Calculated properties

amorphous Ga-Zn oxide (Ga:Zn = 1:1), O atom (bonded to 2 Ga and 1 Zn; 3.19 Å from the defect) at interstitial H (charge +1; as a hydroxyl; nearest metals Zn at 2.4 Å, Ga at 2.4 Å, Zn at 2.4 Å, Ga at 2.6 Å and Zn at 3.0 Å) / r2SCAN (remark: not checked against measurements; a learned potential made the glass; without the cell's charged background, about 0.2 eV higher per unit of positive charge; with the core hole its sign may differ) / initial-state ΔBE(O 1s) vs. the O mean in the defect-free film: -0.02 eV / change in the atom's initial-state O 1s binding energy on introducing the defect: 0.02 eV